Calculated properties

* rhombohedral As7 Ga3 Sb4 [R3m, rhombohedral]: DFT (LDA) (remark: doubtful: it includes the strain energy of another functional's geometry) E_form 0.04 eV atom⁻¹
* cubic Mn2 O7 Y2 [Fd3̄m, cubic]: vdW-DF-cx (remark: doubtful: it includes the strain energy of another functional's geometry) E_form -2.96 eV atom⁻¹
* rhombohedral Li2 Nb1 Sb1 Se6 [R3̄, rhombohedral]: DFT-PBE E_form -0.50 eV atom⁻¹
* tetragonal Ag1 H3 O1 Zn2 [P4/mmm, tetragonal]: MACE-MPA-0 (machine-learned potential) E_form -0.03 eV atom⁻¹
* trigonal Hg5 Mg1 S3 Se3 [P3m1, trigonal]: PET-MAD-S 1.6 (machine-learned potential) E_form -0.46 eV atom⁻¹
* monoclinic O6 Ru1 Sn1 Sr2 [C2/m, monoclinic]: DFT-PBEsol E_form -2.06 eV atom⁻¹
* trigonal Ga1 N3 Y2 [P3m1, trigonal]: SevenNet-l3i5 (machine-learned potential) E_form -1.06 eV atom⁻¹
* monoclinic Re1 S2 Se6 W3 [Pm, monoclinic]: r2SCAN+rVV10 (remark: doubtful: it includes the strain energy of another functional's geometry) E_form -0.56 eV atom⁻¹